vapor-phase conversion of IrH(PF3)3 into IrH2I(PF3)3 via HI oxidative addition by ωB97X-D3(BJ) → net atomic charge of Ir in the product from Hirshfeld population analysis -0.15 e